Simulation summary

Crystal	System	Functional	Remark	Result
Mo((CH3)3CN)(N(CH3)2) adsorbed on Mo/Si-terminated tetragonal MoSi2(110)	-	rev-vdW-DF2	-	net Bader charge of the adsorbate -0.66 e; ΔΦ_ads at an area of 1.25 nm² per adsorbate -0.92 eV; highest adsorbate normal-mode frequency (harmonic approximation) 3005 cm^-1
CH3OH adsorbed on Mo(110) precovered with 12.5 CO per nm²	1.12 nm² cell	rev-vdW-DF2	-	net Bader charge of the adsorbate 0.11 e; adsorbate-induced work function change -0.28 eV; highest adsorbate normal-mode frequency (harmonic approximation) 3589 cm^-1
Al(CH3)2Cl adsorbed on Al-terminated RuAl(100) precovered with 5.6 Cl per nm²	1.07 nm² cell	rev-vdW-DF2	the search may have missed a lower arrangement of the layer	net Bader charge of the adsorbate -0.27 e; adsorbate-induced work function change -0.42 eV; highest adsorbate normal-mode frequency (harmonic approximation) 3008 cm^-1
Ru(EtCp)2 adsorbed on Ru(0001) precovered with 7.5 CO per nm²	in-plane cell area 1.59 nm²	rev-vdW-DF2	-	net Bader charge of the adsorbate 0.41 e; adsorbate-induced work function change -1.33 eV; highest adsorbate normal-mode frequency (harmonic approximation) 3155 cm^-1
SiH3CH3 adsorbed on Si-terminated MnP-type RhSi(011) (axes b < a < c) precovered with 10.1 F per nm²	1.58 nm² cell	rev-vdW-DF2	the surface itself rearranges; the layer rearranges into a lower form than its reference; the layer has a lower arrangement that the search missed; may include a further rebuilding of the surface	net Bader charge of the adsorbate 0.21 e; adsorbate-induced work function change -0.50 eV; highest adsorbate normal-mode frequency (harmonic approximation) 3069 cm^-1
RhOCp adsorbed on Rh(100)	-	rev-vdW-DF2	a bond is so stretched that an adsorbate may be little more than its pieces	net Bader charge of the adsorbate -0.60 e; ΔΦ_ads at an area of 1.16 nm² per adsorbate -0.67 eV; highest adsorbate normal-mode frequency (harmonic approximation) 3107 cm^-1
SiHCl2 adsorbed on Co/Si-terminated CoSi(100) precovered with 3.4 CO per nm²	1.17 nm² cell	rev-vdW-DF2	-	net Bader charge of the adsorbate -0.07 e; adsorbate-induced work function change -0.02 eV; highest adsorbate normal-mode frequency (harmonic approximation) 1667 cm^-1
MoBr adsorbed on the Si-terminated Mo₃Si(110) surface precovered with 14.8 Si atoms/nm²	in-plane cell area 1.35 nm²	rev-vdW-DF2	the surface itself rearranges; the layer has a lower arrangement that the search missed	net Bader charge of the adsorbate -0.07 e; adsorbate-induced work function change 0.28 eV; highest adsorbate normal-mode frequency (harmonic approximation) 280 cm^-1
ZrCp(NMe2)3 adsorbed on hydroxylated β-Ga2O3(010), with 5.8 terminal OH and 5.8 bridging OH per nm²	undissociated, 0.73 molecules/nm²	r2SCAN+rVV10	-	net Bader charge of the adsorbate 0.08 e; adsorption-induced vacuum level shift -0.64 eV
SiF₃ adsorbed on Ru/Si-terminated CsCl-type RuSi(110) precovered with 12.3 F per nm²	in-plane cell area 0.97 nm²	rev-vdW-DF2	the surface itself rearranges; the layer rearranges into a lower form than its reference; an adsorbed state may be short-lived; the layer has a lower arrangement that the search missed; may include a further rebuilding of the surface	net Bader charge of the adsorbate 0.02 e; adsorbate-induced work function change 0.04 eV; highest adsorbate normal-mode frequency (harmonic approximation) 910 cm^-1
AlH(CH3) adsorbed on Al-terminated γ-TiAl(110) precovered with 17.5 Al per nm²	in-plane cell area 1.37 nm²	rev-vdW-DF2	-	net Bader charge of the adsorbate -0.26 e; adsorbate-induced work function change -0.02 eV; highest adsorbate normal-mode frequency (harmonic approximation) 3018 cm^-1
MoF₆ on an otherwise clean Al(111) surface	undissociated, 0.91 molecules/nm²	r2SCAN+rVV10	at best metastable, as a reacted form is lower in r2SCAN+rVV10; some Bader basins are ill defined	net Bader charge of the adsorbate -1.95 e